1. molybdenum (Mo) (Im-3m), C-O pair (interstitial C and interstitial O), 108-site supercell, 3.81 Å apart, sharing 1 host neighbour, C beside 6 Mo, O beside 4 Mo: PBEsol on rescaled r2SCAN geometries (remark: not checked against measurements; the interaction reaches far, so further shells and periodic images may matter) binding energy (positive for attraction) 0.348 eV
2. w-aluminum nitride, defect pair of the N vacancy and Zr substituting for Al, charge -1, spin 1/2, about Cs symmetry, nucleus: N with 4 Al at 1.88 to 1.92 Å, 4.12 Å from the atom with the most spin, mean of 2 alike: DFT-HSE06 spin-up minus spin-down p occupation in the atom's PAW sphere 0.006 electrons
3. reaction MoH2Cp2* → MoH2(Cp)* + (Cp)* on Si-terminated tetragonal MoSi2(112) precovered with 19.4 Mo per nm², 1.65 nm² cell: harmonic transition-state theory on optB88-vdW//rev-vdW-DF2 (remark: the same calculation in rev-vdW-DF2 missed its lab check on clean surfaces' barriers; the surface itself rearranges; may be too fast, as any rise to the separated fragments isn't counted; DFT didn't follow the whole path) base-10 logarithm of the reactive sticking coefficient at 300 °C 0.0
4. non-crystalline Ga-Zn oxide of metal composition Ga:Zn = 1:2, O atom (bonded to 2 Ga and 1 Zn; 3.80 Å from the defect) at an O vacancy with one H 2.6 Å away (charge -1; as H on metal; the missing O was bonded to 4 Zn; the metals nearest to the vacant site are Zn at 1.5 Å, Zn at 1.6 Å, Zn at 1.8 Å, Zn at 2.1 Å and Zn at 3.5 Å): DFT-r2SCAN (remark: such values missed their lab check; a learned potential made the glass; metals trap two of the electrons, and in HSE06 such forms are almost never as stable as charge +1) C_Q(¹⁷O) 4.23 MHz, asymmetry parameter of the nuclear quadrupole interaction 0.82
5. hydroxylated (001) surface of anatase TiO2 with 4.7 terminal OH groups per nm², surface O atom (bonded to 2 Ti, and to Ti of the adsorbate; 1.0 Å below the adsorbate-free surface's top heavy atom) beside the adsorbed product of the step O-H* + TiCl4 → O-TiCl3* + HCl, coverage 0.78 per nm²: PBEsol ΔSCF on r2SCAN+rVV10 geometries (remark: its lab check passed, but had no case like this; the real surface's full reconstruction is left out; the product may have lower forms) O 1s BE (vs. E_vac of the adsorbate-free surface, one-point calibration to experiment) 535.96 eV, O 1s core-level shift with respect to the substrate line 0.27 eV
6. α-cristobalite SiO2 (101) with silanol number αOH = 4.9 nm⁻² (single silanols), Cl atom (in Cl3HMoO2; bonded to Mo; accepting 2 H bonds from O; one of 2 alike) of the adsorbed product of the step O-MoCl4* + H2O2 → O-MoCl3(OOH)* + HCl (earlier: MoCl5 binds at O-H and loses Cl as HCl), coverage 0.61 per nm²: PBEsol ΔSCF on r2SCAN+rVV10 geometries (remark: not checked against measurements; the product may have lower forms) Cl 2p3/2 binding energy shift relative to Cl bonded to H in gas-phase HCl -2.78 eV
7. interstitial H near the interface of Al2O3 on Al0.25Ga0.75N(0001), 4.6 Å into the amorphous Al2O3 from interface 2, the N face, (000-1), of Al0.25Ga0.75N against Al2O3, bonded to 1 O at charge +1, bonded to 2 Al at charge -1, Fermi level at the VBM of Al0.25Ga0.75N, against H2 molecules: HISS (remark: one site in one model; not checked against measurements) ΔHf (q = 0) 2.50 eV, ΔHf (q = -1) 4.36 eV
8. vanadium nitride (VN) (P-6m2), Sn substituting for vanadium: DFT-r2SCAN (remark: not checked against measurements) dissolution energy of Sn with elemental bulk Sn and V as reference states 6.81 eV
9. amorphous In-Ga-Zn-O (In:Ga:Zn = 3:2:1), In atom (bonded to 5 O; 3.59 Å from the defect) at an O vacancy (charge 0; the missing O was bonded to 1 In and 2 Ga; nearest metals Ga at 1.5 Å, Ga at 1.7 Å, In at 2.7 Å, Ga at 3.3 Å and Zn at 3.6 Å): DFT-r2SCAN (remark: not checked against measurements; a learned potential made the glass; with the core hole its sign may differ) initial-state indium 1s core-electron binding energy minus its mean value in the film without defects 0.11 eV, ΔEB(In 1s, initial state) with respect to the same site in the defect-free cell -0.02 eV
10. CNH* → CN* + H* on η2-CuAl(001) (Al/Cu-terminated, axis convention b < c < a): r2SCAN+rVV10//rev-vdW-DF2 (remark: not checked against measurements) energy of reaction with all species adsorbed separately -0.60 eV
11. hexagonal lanthanum oxide (P-3m1), C substituting for La, net spin 1 μB at charge -2 and 2 μB at charge -3, in a metastable form at charge -3: DFT-r2SCAN (remark: it has rearranged away from the named sites; one charge is never the lowest (negative U); the same atoms are lower as another defect; from an extrapolated curve; such barriers missed their lab check, and real ones can be far lower) classical barrier to electron trapping by the defect in charge state -2, from configuration-coordinate curves 0.17 eV, electron capture barrier from Marcus theory (initial charge state -2) 0.17 eV
12. Ge(111), with one H on each top Ge atom, etch step (*Ge)3GeBr + H2O(g) → (*Ge)2GeBr(OH) + *GeH (H2O breaking the Ge-Ge back bond), 1.25 nm² cell: ωB97M-V//r2SCAN+rVV10 (remark: r2SCAN+rVV10 missed its lab check on barriers) intrinsic activation energy (relative to the adsorbed reactant) 2.46 eV, transition-state energy vs. reactants at infinite separation 2.26 eV, activation barrier in the reverse direction 1.36 eV